{"formula": "Cs2AgBiCl6 double perovskite", "sg": "Fm-3m", "xc": "r2SCAN", "clamped-ion permittivity ε_∞ computed with the r2SCAN functional": 3.91}
{"formula": "LiAuF6", "sg": "R-3", "xc": "r2SCAN", "clamped-ion permittivity ε_∞ computed with the r2SCAN functional": 2.76}
{"formula": "BiSbBr4Cl2", "sg": "C2", "xc": "r2SCAN", "clamped-ion permittivity ε_∞ computed with the r2SCAN functional": 4.47}
{"formula": "Sc2Cs3Br9", "sg": "P63/mmc", "xc": "r2SCAN", "clamped-ion permittivity ε_∞ computed with the r2SCAN functional": 3.25}
{"formula": "strontium metaborate", "sg": "Pbcn", "xc": "r2SCAN", "clamped-ion permittivity ε_∞ computed with the r2SCAN functional": 2.64}
{"formula": "CaBiO2Br", "sg": "I4mm", "xc": "r2SCAN", "clamped-ion permittivity ε_∞ computed with the r2SCAN functional": 4.46}
{"formula": "LiSi5BO12", "sg": "P2", "xc": "r2SCAN", "clamped-ion permittivity ε_∞ computed with the r2SCAN functional": 2.02}
{"formula": "α-AgGaO2", "sg": "R-3m", "xc": "r2SCAN", "clamped-ion permittivity ε_∞ computed with the r2SCAN functional": 5.58}
{"formula": "TlAlF4", "sg": "C2/c", "xc": "r2SCAN", "clamped-ion permittivity ε_∞ computed with the r2SCAN functional": 2.82}
{"formula": "Rb2SeF6", "sg": "Fm-3m", "xc": "r2SCAN", "clamped-ion permittivity ε_∞ computed with the r2SCAN functional": 2.27}
{"formula": "pyrochlore calcium pyroantimonate", "xc": "r2SCAN", "clamped-ion permittivity ε_∞ computed with the r2SCAN functional": 3.91}
{"formula": "Sr3Al2O5Cl2", "sg": "I4/mmm", "xc": "r2SCAN", "clamped-ion permittivity ε_∞ computed with the r2SCAN functional": 3.36}
{"formula": "GaCsS2-mC16", "sg": "C2/c", "xc": "r2SCAN", "clamped-ion permittivity ε_∞ computed with the r2SCAN functional": 3.67}
{"formula": "orthorhombic LaScO3", "sg": "Pnma", "xc": "r2SCAN", "clamped-ion permittivity ε_∞ computed with the r2SCAN functional": 4.63}
{"formula": "K2Ca2Si2O7", "sg": "P-31m", "xc": "r2SCAN", "clamped-ion permittivity ε_∞ computed with the r2SCAN functional": 2.80}
{"formula": "tetragonal strontium titanate", "sg": "I4/mcm", "xc": "r2SCAN", "clamped-ion permittivity ε_∞ computed with the r2SCAN functional": 5.65, "experiment": "SrTiO3 (Pm-3m): electronic permittivity 6.2 (square of refractive index)"}
{"formula": "SnGaAgS4", "sg": "I-4", "xc": "r2SCAN", "clamped-ion permittivity ε_∞ computed with the r2SCAN functional": 6.05}
{"formula": "hibonite (calcium hexaaluminate)", "xc": "r2SCAN", "clamped-ion permittivity ε_∞ computed with the r2SCAN functional": 3.08}
{"formula": "Ca2TeI2", "sg": "R-3m", "xc": "r2SCAN", "clamped-ion permittivity ε_∞ computed with the r2SCAN functional": 4.27}
{"formula": "InAsO4·H2O", "sg": "P-1", "xc": "r2SCAN", "clamped-ion permittivity ε_∞ computed with the r2SCAN functional": 3.12}
{"formula": "Mo2Hg2O7", "sg": "P2/c", "xc": "r2SCAN", "clamped-ion permittivity ε_∞ computed with the r2SCAN functional": 5.37}
{"formula": "PoOCl2", "sg": "P21/m", "xc": "r2SCAN", "clamped-ion permittivity ε_∞ computed with the r2SCAN functional": 4.21}
{"formula": "CuYCaI6", "sg": "P312", "xc": "r2SCAN", "clamped-ion permittivity ε_∞ computed with the r2SCAN functional": 4.40}
{"formula": "MgTeF6", "sg": "R-3", "xc": "r2SCAN", "clamped-ion permittivity ε_∞ computed with the r2SCAN functional": 2.41}